With DFT-HSE06, we obtain for SrThBr6 (P-31c) a theoretical smallest valence-to-conduction band separation at the same k-point of 5.53 eV.
With r2SCAN+rVV10, we obtain for W2NCl8 (P-1) a volume per atom of 24.2 A^3/atom.